Formula, Space group, Case, Functional, Remark, Result
Ti₂ZrW₃N₆, P4/mmm, -, HSE06, -, ΔEf -0.74 eV/atom
Ge2C3, C2/m, on the lattice of Si2C3, mBEEF, -, computed Eg (direct) 0.978 eV
In2SbP, Cm, -, PBEsol, -, bulk modulus B0 52 GPa
Na4HgSb2, R-3m, -, PBEsol, without LO-TO splitting, highest optical phonon frequency at Γ 189 cm⁻¹
Nb2Ag, Fmmm, -, PBEsol, -, computed energy gap 0.00 eV
Rh₃Cu, I4/mmm, -, PBEsol, -, electrical resistivity at 300 K 12.2 uOhm cm
InLi₂Na₃O₄, C2, -, WC, -, me* 0.38 m₀
chalcostibite copper antimony disulfide, Pnma, "(001) biaxial strain, ε = -0.8%", r2SCAN+D3(BJ)-ATM, -, energy difference ΔE with respect to the unstrained lattice 0.927 meV atom⁻¹; avg. in-plane stress (+ = tension) -0.909 GPa
SnVO₄, I4₁md, -, HSE06, doubtful: the cell and its end members may not have kept one structure, enthalpy of mixing ΔH_mix from the P42/mnm end members SnO₂ and VO₂ 10.27 meV atom⁻¹
CuNiSrSi, R3m, cell parameters taken from SrNiCuGa, PBEsol, -, "ρab (phonon-limited, 300 K) 11.42 uOhm cm; ρc (phonon-limited, 300 K) 125.1 uOhm cm; electron-phonon coupling strength λ 0.334; electron mean free path at 300 K 8.195 nm"
ScYO₄, Cm, under 9 GPa pressure, vdW-DF-C09, -, V/N 11.1 Å3/atom
ordered Mg₀.₇₅Hg₀.₂₅S, P4̄3m, -, r2SCAN, -, bulk modulus B0 60 GPa
MgNaAt₃, P6₃/mmc, under 3 GPa pressure, r2SCAN, -, V/N 36.6 Å3/atom
AuPtSr₈, C2/m, -, PBEsol, -, density of states within about 0.4 eV of the Fermi energy 0.906 states/eV per atom; isotropic shear modulus μ (Hill approximation) 6.88 GPa; polycrystalline Young's modulus (Hill) 17.94 GPa; highest zone-center phonon frequency of the computed cell 131.1 cm⁻¹; enthalpy of mixing ΔH_mix from the P2/m end members Sr₄Pt and Sr₄Au -0.261 meV atom⁻¹; ν_VRH 0.303
TlK₂CsCl₄, P2/m, "(001) biaxial strain, ε = +1.6%", HSE06, -, V/N 35.9 Å3/atom
ordered AgBr₀.₂I₀.₈, I4/mmm, -, rSCAN, doubtful: it includes the strain energy of another functional's geometry, ΔEf -0.40 eV/atom
Mg₂SrAsP, P3̄m1, 2/2 superlattice, r2SCAN, -, reciprocal of the direction-averaged inverse hole effective mass 0.364 m₀
WSrBa₂O₆, I4/m, -, PET-OMAD-S (machine-learned potential), -, lowest zone-centre optic mode frequency (negative when imaginary) -46.25 cm⁻¹
CuRhAgSi, F4̄3m, cell parameters taken from IrRhCuSi, r2SCAN-L, -, density of states within about 0.2 eV of the Fermi energy 0.439 states/eV per atom; mean Fermi velocity ⟨vF⟩ 7.440 10⁵ m/s
Al₂Se₅, I4/m, "(001) in-plane biaxial strain of +1%, no out-of-plane cell relaxation", PBEsol+D3(BJ)-ATM, without LO-TO splitting, highest optical phonon frequency at Γ 405 cm⁻¹
MoZr2TiN4, Cmmm, -, PBEsol, -, θD^el 707.1 K
LaIrAl, P-62m, -, r2SCAN, -, ΔEf -0.86 eV/atom
Ag₂Mg₂Ca, I4/mmm, "(100) biaxial strain, ε = +2%", N12, -, density of states within about 0.2 eV of the Fermi energy 0.510 states/eV per atom; energy difference ΔE with respect to the unstrained lattice 2.146 meV atom⁻¹; avg. in-plane stress (+ = tension) 0.580 GPa
La2PdCuGe2, P-6m2, +0.8% uniaxial strain along [1-100], SevenNet-0 (machine-learned potential), -, energy difference ΔE with respect to the unstrained lattice 0.266 meV atom⁻¹; longitudinal stress in uniaxial tension (+) or compression (−) 0.470 GPa
Y₂LaNO₂, P3̄m1, cell parameters taken from LaSc₂NO₂, BEEF-vdW, -, density of states within about 0.2 eV of the Fermi energy 0.246 states/eV per atom
aluminum arsenate, P2₁, -, r2SCAN, -, me* 0.55 m₀
PdCoSi₂, Pmc2₁, -, PBEsol, -, lowest zone-centre optic mode frequency (negative when imaginary) 129.1 cm⁻¹; electron-phonon coupling strength λ 0.410; electron mean free path at 300 K 4.906 nm
Mn₂Cd₃SeTe₄, I4̄m2, cell parameters taken from Cd₃Zn₂SeTe₄, PBEsol, -, lowest zone-centre optic mode frequency (negative when imaginary) 26.10 cm⁻¹
ordered Cd₀.₅Mg₀.₅S, Pmn2₁, -, optB88-vdW, -, V/N 24.2 Å3/atom
Na2Hf2O5, C2/m, -, r2SCAN, -, mean distance between the hafnium site and the 5 closest atoms 2.039 Å
Y4Zr2C5N, Cm, -, BEEF-vdW, -, ΔEf -0.58 eV/atom
Zn₂AgTi, Fm3̄m, -, r2SCAN, -, crystallographic density Dx 7.848 g/cc; nearest-neighbor distance averaged over all atoms 2.700 Å; a-axis lattice constant 6.236 Å; mean distance between the titanium site and the 8 closest atoms 2.700 Å